We ran r2SCAN+rVV10 on the reaction Ru(dmbd)(CO)3 → C9H9O3Ru* + H* (by C-H scission; Ru(dmbd)(CO)3 = tricarbonyl(2,3-dimethylbutadiene)ruthenium) at a full inhibitor layer of ethanol (bound by EtOH → C2H5O* + ½ H2; 5.7 per nm²) on clean Ru(0001) surface (A = 1.57 nm² per cell) (remark: not checked against measurements; the inhibitors move aside, over an unknown barrier) and found that its ΔEr for forming the adsorbed products from the non-interacting reactants is 0.48 eV.

When wurtzite GaN with Sc on 50% of the cation sites, with the dopants confined to every second basal plane (stress-free, Ga24Sc24N48 cell, uniform polarization reversal through the layered hexagonal structure) is calculated with HSE06 on r2SCAN+rVV10 geometries (remark: not checked against measurements), the ferroelectric switching barrier is 106.9 meV per formula unit.

When L12 TiIr3 (space group Pm-3m) is calculated with DFT-r2SCAN, the cell parameter a is 3.851 angstrom. Measurements on TiIr3 (Pm-3m) find a = 3.85 Å (AuCu3 type).

We ran scalar-relativistic CCSD(T) on an isolated pair of neutral Cr and Ir atoms (lowest electronic state found, relative to the separate atoms) (remark: not checked against measurements; lacks spin-orbit coupling, which matters here; less sure, as one determinant describes the pair poorly) and found that its interaction potential at an internuclear distance of 2 Å is -2.212 eV.

When the gas-phase oxidative-addition TS for RhCl(PF3) + NH3 → RhH(NH2)Cl(PF3) (triplet pathway) is calculated with ωB97X-D3(BJ), the magnitude of the imaginary vibrational frequency is 1131 cm-1, the sum of Hirshfeld charges on the atoms of the first reactant is -0.02 e and the net spin population on the first reactant fragment is 1.57.

We ran r2SCAN with HSE06 band edges on Mg at the Li position in LiNbO3-type TaLiO3 (optimal growth conditions for doping, Mg at -1.68 eV and Li at -1.47 eV on a chemical-potential scale where the pure elements are 0) (remark: not checked against measurements) and found that its formation energy E_f of the defect with charge +1 for a Fermi level at the top of the valence band is -4.31 eV, its formation energy E_f of the defect with charge 0 for a Fermi level at the top of the valence band is 0.86 eV and its ΔHf (EF = E_VBM + Eg/2) is -1.59 eV.

When the prereactive complex in the gas-phase abstraction reaction of TiI4 with SiH3 forming TiI3 and SiH3I (S = 1/2) is calculated with ωB97X-D3(BJ), the Ti-I internuclear distance for the bond broken in going from reactants to products is 2.49 angstrom, the Mayer bond order (MBO) of the Ti–I bond cleaved during the reaction is 1.30, the d(Si–I) for the bond formed by the reaction is 3.63 angstrom and the Mayer bond index of the Si-I bond that the reaction creates is 0.05.

When gaseous Al(tBu) (name: (tert-butyl)aluminium) is calculated with r2SCAN-D4//ωB97X-D3(BJ) (remark: this method's mean absolute error is over its lab check's limit), the IE_v is 7.01 eV.